Simulation summary

Crystal	Symmetry	Case	Functional	Remark	Result
cubic TaC	-	vacancy–indium complex (V_Ta–In_Ta), in the lowest form on its migration path	DFT-PBEsol	a rival form or path lies close; not checked against measurements	lowest principal value of the force dipole tensor (positive when it dilates the crystal) 1.1 eV; median of the three elastic dipole tensor eigenvalues (positive when the crystal tends to expand) 3.7 eV; largest principal value of the elastic dipole tensor (positive for lattice expansion) 3.7 eV
Co_3/SiO₂(101) (α-cristobalite, 2.4 OSiMe3 nm⁻², 2.4 OH nm⁻²)	-	unreacted with the surface	r2SCAN+rVV10	this method missed its lab check; may include a change of the surface itself; an atom lies within the surface; rests on an intact structure that is metastable against reacting with the surface; the flat form isn't level	heaped or upright minus flat-lying energy difference 0.01 eV
gas-phase dissociative electron attachment e⁻ + La(iPr-fmd)3 → La(iPr-fmd)2⁻ + iPr-fmd	-	iPr-fmd: N,N'-diisopropylformamidinato	B2GP-PLYP-D3(BJ)//ωB97X-D3(BJ)	not checked against measurements	E_th (thermochemical, 0 K) 5.08 eV
bare WC(0001), ending in W	-	ordered monolayer of the thiol C18H38S (R-SH → RS* + ½ H2, R = octadecyl), 4.55 molecules per nm², 1 per cell	r2SCAN+rVV10 on rev-vdW-DF2 geometries	this kind of calculation missed its lab check; such changes were mostly too negative	work function change upon coating -2.55 eV
La,Ta-codoped polar orthorhombic HfO₂ (Pca2₁) with 6.25% La and 6.25% Ta on the cation sites	-	(001) film at -2% biaxial strain, one quasi-random Hf28La2Ta2O64 cell, uniform polarization reversal through the tetragonal structure	HSE06 on r2SCAN+rVV10 geometries	not checked against measurements	polarization reversal barrier 59.9 meV per formula unit
Si	-	substitutional cadmium impurity, net spin 1 μB at charge -1 and 0 μB at charge -2	DFT-r2SCAN	such values missed their lab check	Franck–Condon energy E_FC in final charge state -1, from the ground-state geometry of initial charge state -2 0.06 eV; dimensionless Huang–Rhys coupling constant S for the defect relaxing in charge state -1 from its charge -2 geometry 2.7; effective phonon energy at charge -1, -1/-2 configuration coordinate 21 meV; Franck–Condon energy E_FC in final charge state -2, from the ground-state geometry of initial charge state -1 0.08 eV; dimensionless Huang–Rhys coupling constant S for the defect relaxing in charge state -2 from its charge -1 geometry 3.4; effective phonon energy at charge -2, -1/-2 configuration coordinate 23 meV
EtCp-covered Rh(211) surface (2.2 ligands/nm²) with one H adatom added	-	1.78 nm² cell	r2SCAN+rVV10//rev-vdW-DF2	the same calculation in rev-vdW-DF2 missed its lab check on clean surfaces; the search may have missed a lower arrangement of the layer; the slab's lower magnetic state isn't used	formation energy with H₂(g) as the reference state -0.60 eV
H2 adsorbed on Mo(321) precovered with 2.4 (Cp) per nm²	-	1.67 nm² cell	optB88-vdW//rev-vdW-DF2	the same calculation in rev-vdW-DF2 missed its lab check on clean surfaces; it may split as it lands; the layer has a lower arrangement that the search missed; the clean surface's cell may differ in width	adsorption energy difference from the bare surface (positive if weaker) -0.01 eV
cubic diamond (C)	-	hydrogen–sulfur complex (Hᵢ–S_C), in its lowest form at each charge	DFT-r2SCAN	-	minimum principal component of the elastic dipole tensor for q = 0 (positive = expansive) 17.0 eV; intermediate eigenvalue of the elastic dipole tensor in charge state 0 (positive for lattice expansion) 24.6 eV; highest principal component of the elastic dipole tensor, P_max (charge state 0, positive for expansion of the host) 49.2 eV
3C-SiC	-	cobalt dopant on a silicon site, 3C polytype, charge 0, spin 1/2, about Cs symmetry, nucleus: Si with 4 C at 1.88 to 1.90 Å, 3.08 Å from the atom with the most spin, mean of 2 alike, the higher in isotropic coupling's size of 2 such	PBEsol on HSE06 geometries	another electronic state than HSE06's; the isotropic part lacks core polarization	²⁹Si Fermi contact term -3.84 MHz; ²⁹Si anisotropic hyperfine parameter b (with A∥ = a + 2b) 0.10 MHz
HfO₂	Pca2₁	tungsten dopant on a hafnium site, charge -3, spin 1/2, about C1 symmetry, nucleus: Hf with 7 O at 2.05 to 2.25 Å, 3.62 Å from the atom with the most spin	PBEsol on HSE06 geometries	the electron may be partly the host's own	spin density integrated over the atom's Voronoi cell 0.010 electrons
Ge(111) with a monolayer of H (one on each outermost Ge atom)	-	etch step (*Ge)GeH2F + HF(g) → *GeH + GeH2F2(g) (HF breaking the last Ge-Ge back bond), 1.25 nm² cell	HSE06-D3(BJ)//r2SCAN+rVV10 with a CCSD(T) cluster correction	not checked against measurements	ΔE_ads prior to reaction (< 0 when bound) -0.35 eV; ΔE_rxn with reactants and products at infinite separation 0.03 eV; energy change on forming the adsorbed products from the separated reactants -0.12 eV; desorption energy of the gas-phase product 0.14 eV
CH2CH(CH2)NH2 adsorbed on Al-terminated NiAl(100)	-	-	r2SCAN+rVV10//rev-vdW-DF2	the same calculation in rev-vdW-DF2 missed its lab check	formation energy relative to CH₄(g), NH₃(g) and H₂(g) 0.59 eV
gas-phase protolysis SiH(N(CH3)2)3 + N2H4 → Si(N(CH3)2)3(NHNH2) + H2	-	-	transition-state theory with Eckart tunneling on PW6B95-D3(BJ)//ωB97X-D3(BJ)	the same calculation in ωB97M-V missed its lab check on rates	decadic logarithm of the reaction rate constant in cm³ per molecule per second at 100 °C in the high-pressure limit -35.5; decadic logarithm of the reaction rate constant in cm³ per molecule per second at 200 °C in the high-pressure limit -31.3; decadic logarithm of the reaction rate constant in cm³ per molecule per second at 300 °C in the high-pressure limit -28.5; decadic logarithm of the reaction rate constant in cm³ per molecule per second at 400 °C in the high-pressure limit -26.5
single Al adatom on Al(111) under 1.5% biaxial compressive strain	-	-	r2SCAN+rVV10	this method missed its lab check on metal adatoms	ΔE_ads from the free atom (negative = exothermic) -2.732 eV
gaseous PtH(SiHCl2)(CH3)2(CO)2	-	-	ωB97X-D3(BJ)	-	permanent electric dipole moment (μ) 3.88 D
ferroelectric LiNbO3	R3c	Rh on Li's site	r2SCAN with HSE06 band edges	less sure for a partly filled d or f shell; the host's gap is unsure	(4+/3+) charge transition level above the VBM 1.34 eV; (4+/3+) charge transition level below the CBM 3.69 eV; (3+/2+) charge transition level above the VBM 1.75 eV; (3+/2+) charge transition level below the CBM 3.28 eV; (2+/0) charge transition level above the VBM 3.77 eV; (2+/0) charge transition level below the CBM 1.26 eV
magnesium substituted on the Cu sublattice at the symmetric (112)[11̄0] tilt grain boundary in θ-CuAl₂	-	1.21 solute atoms per nm²	PBEsol + Landauer transport	the same calculation in r2SCAN missed its lab check on pure metals' clean boundaries; may include another fault beside the boundary; a lower structure may exist; may not be converged	excess specific resistance relative to the clean boundary 0.005 fΩ m²; specific resistance (resistance × area) 0.521 fΩ m²; mean electron reflectance 34.9 %; area-normalized Landauer conductance 0.6696 ×10¹⁵ S/m²
amorphous In-Ga oxide (In:Ga = 3:1)	-	O atom (bonded to 3 In; 3.68 Å from the defect) at interstitial H (charge +1; as a hydroxyl; nearest metals Ga at 2.4 Å, In at 2.6 Å, In at 2.7 Å, In at 2.9 Å and In at 3.1 Å)	DFT-r2SCAN	not checked against measurements; a learned potential made the glass; without the cell's charged background, about 0.2 eV higher per unit of positive charge; with the core hole its sign may differ	O 1s XPS binding energy shift (initial-state approximation) referenced to the mean of all O sites in the defect-free film -0.35 eV; initial-state oxygen 1s core-electron binding energy minus that of the same atom without the defect 0.04 eV
(CH₃)₃CNH₂(ads) → CH₃C(CH₂)(CH₃)NH₂(ads) + H(ads) on Ru(0001) at a NH precoverage of 7.9 nm⁻²	-	1.02 nm² cell	rev-vdW-DF2	this method missed its lab check on clean surfaces' barriers	transition-state energy relative to that on the clean surface, both referenced to the gas phase 0.88 eV
a-In-Zn-O (cation ratio In:Zn = 2:1)	-	interstitial H (charge -1)	DFT-r2SCAN	not checked against measurements; a learned potential made the glass; without the cell's charged background, about 0.2 eV higher per unit of positive charge; with the core hole its sign may differ; some sites may ionize in a larger cell; some sites aren't minima in HSE06; some sites include a lasting rearrangement of the glass; most sites probably have a lower form	site-averaged initial-state chemical shift of the O 1s binding energy (mean for neighbouring O atoms up to 4 Å from the defect, relative to their own defect-free values, 33 defect sites) -0.06 eV; initial-state O 1s core-level shift (CLS) in binding energy, averaged over O within a 4 Å radius of the defect versus the same atoms in the pristine host, lowest among 33 defect sites -0.19 eV; initial-state ΔE_B(O 1s) (mean for the defect's O neighbors within 4 Å, referenced to the same atoms in the defect-free cell, highest of 33 sites) 0.16 eV
a-In-Zn-O (cation ratio In:Zn = 1:2)	-	Zn atom (with a share of the trapped electrons; neighbours O at 1.98, 2.03 and 2.19 Å; nearest metal Zn at 2.60 Å; 1.46 Å from the defect) at an O vacancy with one H 2.9 Å away (charge -1; as H on metal; the missing O was bonded to 4 Zn; the metals nearest to the vacant site are Zn at 1.5 Å, Zn at 1.6 Å, Zn at 1.8 Å, Zn at 2.3 Å and Zn at 3.2 Å)	LAK ΔSCF on r2SCAN geometries	not checked against measurements; a learned potential made the glass; it may ionize in a larger cell; metals trap two of the electrons, and in HSE06 such forms are almost never as stable as charge +1; without the cell's charged background, about 0.2 eV higher per unit of positive charge	XPS chemical shift ΔE_b of the Zn 2p level relative to its mean in the defect-free film -0.10 eV
IrO₂	P4₂/mnm	cleavage on the (101) plane, rutile-type structure, cut between atomic planes 0.99 Å apart, with O outermost on both sides	DFT-r2SCAN	-	rigid-body separation energy E_sep at a crack opening of 0.15 Å 0.288 J m-2; rigid-body separation energy E_sep at a crack opening of 0.3 Å 0.902 J m-2; rigid-body separation energy E_sep at a crack opening of 0.38 Å 1.273 J m-2; rigid-body separation energy E_sep at a crack opening of 0.45 Å 1.598 J m-2; rigid-body separation energy E_sep at a crack opening of 0.6 Å 2.252 J m-2; rigid-body separation energy E_sep at a crack opening of 0.8 Å 2.971 J m-2
polar o-HfO₂ with 6.25% of the cations replaced by Sr and 3.12% of the O sites left vacant as compensation	-	(111) film at -2% biaxial strain, one quasi-random Hf30Sr2O62 cell, uniform polarization reversal with oxygen crossing the cation planes, through Pbcm	DFT-r2SCAN	not checked against measurements	polarization reversal barrier 140.5 meV per formula unit; reaction energy of polarization switching, E_final − E_initial, without dopant rearrangement 1.3 meV per formula unit; spontaneous polarization P_s (half the switched charge along c) 63.9 μC/cm²